Computed values

- monoclinic BCa2N in C2/m, monoclinic, neutral calcium self-interstitial (Ca(i)), 24-atom host supercell: DFT (PBEsol) density of states within about 0.4 eV of the Fermi level 0.379 states/eV per atom
- monoclinic Bi3La6SbTe2 in C2/m, monoclinic, neutral vacancy on the lanthanum sublattice (V(La)) (next to 3 Bi and 3 Te), 36-atom host supercell: r2SCAN meta-GGA density of states within about 0.4 eV of the Fermi level 0.268 states/eV per atom
- cubic Al16Ir7Ti6 in Fm-3m, cubic, aluminum-site gallium (Ga(Al)) (13-fold site), on 1 of 16 sublattice sites: HSE06 hybrid DFT (remark: doubtful) density of states within about 0.4 eV of the Fermi level 0.384 states/eV per atom
- delafossite CuGaO2 in R-3m: r2SCAN meta-GGA lattice constant a 2.974 Å, lattice constant c 17.19 Å; vs expt.: a = 2.98 Å (delafossite)
- hexagonal Au6Ba2Sr(10-10) surface in P6/mmm, hexagonal, film thickness 21.4 Å: DFT (PBEsol) surface energy 0.76 J/m2
- Ti2VC3 in I4/mmm, (100) surface, 4.5 Å film: MGGAC (remark: doubtful) density of states within about 0.2 eV of the Fermi level 0.408 states/eV per atom
- orthorhombic CuHf5Te2Ti in Amm2, orthorhombic: DFT (PBEsol) density of states within about 0.4 eV of the Fermi level 0.644 states/eV per atom, energy of mixing from Hf6CuTe2 and Ti6CuTe2 in the P-62m structure 22.61 meV/atom
- monoclinic AsIn2S2SbSn2 in Pm, monoclinic: r2SCAN meta-GGA density 5.183 g/cm³, mean distance to the nearest neighbour 2.669 Å, mean distance from Sb to its 4 nearest neighbours 2.881 Å, mean distance from As to its 4 nearest neighbours 2.751 Å